{"formula": "MoMnCo2", "sg": "#123", "xc": "DFT (r2SCAN)", "nearest neighbours (Mn–Co) [Å]": 2.55, "nearest neighbours (Mo–Co) [Å]": 2.55}
{"formula": "DyMnB4", "sg": "#55", "xc": "DFT (r2SCAN)", "nearest neighbours (B–B) [Å]": 1.71, "nearest neighbours (Mn–B) [Å]": 2.23, "nearest neighbours (Dy–B) [Å]": 2.59}